First-principles data

We ran LDA on r2SCAN+rVV10 geometries on a substrate-free ZrO$_2$ film 8 cation layers thick, cut parallel to the (201) plane of the antipolar Pbca crystal (top and bottom surfaces each with 6 H$_2$O added per 75 Å², Miller indices of the 10.1 × 5.3 × 5.1 Å cell) (remark: not checked against measurements) and found that its E − E$_{ref}$ (ref.: bulk monoclinic P21/c with isolated H$_2$O at 0 K) is -104.2 meV per cation and its total energy of the corresponding bulk phase relative to the bulk m-phase (P21/c) is 26.4 meV per cation.
When a polar o-phase (Pca21) HfO$_2$ (100) film with 4 layers of metal ions and vacuum on both sides (polar along c, each face carrying 2 H$_2$O per 25 Å² surface cell) is calculated with r2SCAN+rVV10 (remark: not checked against measurements), the E − E$_{ref}$ (ref.: bulk monoclinic P21/c with isolated H$_2$O at 0 K) is 23.7 meV per cation.
When a polar o-phase (Pca21) Hf$_{0.5}$Zr$_{0.5}$O$_2$ (010) film with 8 layers of metal ions and vacuum on both sides (c-axis polarization, alternating hafnium and zirconium planes, H$_2$O uptake of 2 per 27 Å² per side) is calculated with r2SCAN on r2SCAN+rVV10 geometries (remark: not checked against measurements), the E − E$_{ref}$ (ref.: bulk monoclinic P21/c with isolated H$_2$O at 0 K) is 18.5 meV per cation.